r2SCAN-D4//ωB97X-D3(BJ) gives the gas-phase dissociative ionization e⁻ + ZnEt2(py) → ZnEt2⁺ + pyridine + 2 e⁻ (py: pyridine) (remark: not checked against measurements) a reaction threshold energy from thermochemistry at 0 K of 8.25 eV.

PBE0-D3(BJ)//ωB97X-D3(BJ) gives the gas-phase dissociative electron attachment e⁻ + GeH3(iBu) → GeH2(iBu) + H⁻ (remark: not checked against measurements) a reaction threshold energy from thermochemistry at 0 K of 2.85 eV.

PBE0-D3(BJ)//ωB97X-D3(BJ) predicts that the gas-phase dissociative ionization e⁻ + Ru(allyl)Cl(CO) → RuCl(CO)⁺ + allyl + 2 e⁻ (remark: not checked against measurements) has a reaction threshold energy from thermochemistry at 0 K of 11.74 eV.

PBE0-D3(BJ)//ωB97X-D3(BJ) predicts that the gas-phase DEA reaction PbOCl + e⁻ → PbO + Cl⁻ (remark: not checked against measurements) has a reaction threshold energy from thermochemistry at 0 K of -1.40 eV.

PBE0-D3(BJ)//ωB97X-D3(BJ) gives dissociative electron attachment to gas-phase ScOBr yielding ScBr⁻ + O (remark: not checked against measurements) a reaction threshold energy from thermochemistry at 0 K of 5.81 eV.

CCSD(T)//ωB97X-D3(BJ) predicts that the gas-phase dissociative electron attachment e⁻ + SiMe(OSiH3) → Si(OSiH3)⁻ + CH3 (remark: not checked against measurements) has a reaction threshold energy from thermochemistry at 0 K of 2.38 eV.

ωB97M-V//ωB97X-D3(BJ) gives the gas-phase ion-pair formation e⁻ + BMe(OEt) → B(OEt)⁺ + CH3⁻ + e⁻ (remark: not checked against measurements) a reaction threshold energy from thermochemistry at 0 K of 11.06 eV.

ωB97M-V//ωB97X-D3(BJ) predicts that the gas-phase ion-pair formation e⁻ + Ru(PhEt)(chd) → Ru(PhEt)⁻ + chd⁺ + e⁻ (PhEt: ethylbenzene, chd: 1,3-cyclohexadiene) (remark: not checked against measurements) has a reaction threshold energy from thermochemistry at 0 K of 11.13 eV.

B2GP-PLYP-D3(BJ)//ωB97X-D3(BJ) predicts that the gas-phase dissociative electron attachment e⁻ + TiCp2 → TiCp + Cp⁻ (remark: not checked against measurements; a ground state's spin is unsure) has a reaction threshold energy from thermochemistry at 0 K of 3.06 eV.

B2GP-PLYP-D3(BJ)//ωB97X-D3(BJ) gives the gas-phase ion-pair formation e⁻ + AlH2(nBu) → AlH2⁻ + nBu⁺ (rearranged) + e⁻ (remark: not checked against measurements) a reaction threshold energy from thermochemistry at 0 K of 9.37 eV.

PBE0-D3(BJ)//ωB97X-D3(BJ) predicts that the gas-phase DEA reaction NiCl2(OH2) + e⁻ → NiCl(OH2) + Cl⁻ (remark: not checked against measurements) has a reaction threshold energy from thermochemistry at 0 K of -0.09 eV.

ωB97M-V//ωB97X-D3(BJ) predicts that e + C2HCl3 → Cl + CHClCCl+ + 2e (dissociative ionization, gas phase) (parent molecule: trichloroethylene) has a reaction threshold energy from thermochemistry at 0 K of 12.39 eV.